First-principles data

spinel CdCr₂O₄ (Fd3̄m, no. 227)
functional: PBE
remark: the highest of several
LO phonon at Γ: 616 cm⁻¹

orthorhombic Ta₃N₅
functional: B3LYP
remark: the highest of several in any direction
LO phonon at Γ: 957 cm⁻¹

Cs2HfF6 (P-3m1)
functional: RPBE
remark: the highest of several in any direction
LO phonon at Γ: 485 cm⁻¹

lithium vanadium oxide LiV₃O₈ (P2₁/m, no. 11)
functional: PBE+D3
remark: the highest of several in any direction
LO phonon at Γ: 1036 cm⁻¹